Simulation summary

| compound | system | functional | remark | result |
|---|---|---|---|---|
| O vacancy with added NH near the interface of SiO2 on the polar faces of 4H-SiC (model 3) | 0.8 Å into a-SiO2 from interface 1 (a-SiO2 on Si-face (0001) 4H-SiC) | r²SCAN | one site in one model; the passivant doesn't stay bonded at the defect; its rebonding leaves an atom further out short of a bond; not checked against measurements | binding energy (positive if bound) relative to a free NH radical (charge +1 before and after) 5.65 eV |
| a Se vacancy with added NH near the interface of amorphous HfO2 on monolayer WSe2 | 1.6 Å into the monolayer WSe2 from interface 1 | r²SCAN+rVV10 | one site in one model; not checked against measurements | binding energy (positive if bound) relative to a free NH radical (charge 0 before and after) 6.59 eV; binding energy (positive if bound) relative to a free NH radical (charge -1 before and after) 5.99 eV; binding energy (positive if bound) relative to a free NH radical (Fermi level at the VBM of monolayer WSe2) 6.59 eV; binding energy (positive if bound) relative to a free NH radical (Fermi level at mid-gap of monolayer WSe2) 6.59 eV |
| O vacancy with added NH near the interface of SiO2 on Si(001) (model 2) | 0.8 Å from interface 1 on the Si side | HSE06 | one site in one model; not checked against measurements | binding energy (positive if bound) relative to a free NH radical (charge 0 before and after) 4.89 eV; binding energy (positive if bound) relative to a free NH radical (Fermi level at the VBM of Si) 4.89 eV; binding energy (positive if bound) relative to a free NH radical (Fermi level at mid-gap of Si) 4.89 eV; binding energy (positive if bound) relative to a free NH radical (Fermi level at the CBM of Si) 4.89 eV |
| an O vacancy with added NH near the interface of amorphous SiO2 on amorphous InGaZnO4 | 0.7 Å into the amorphous InGaZnO4 from interface 2 | r²SCAN | one site in one model; the passivant doesn't stay bonded at the defect; not checked against measurements | binding energy (positive if bound) relative to a free NH radical (charge +1 before and after) 5.32 eV |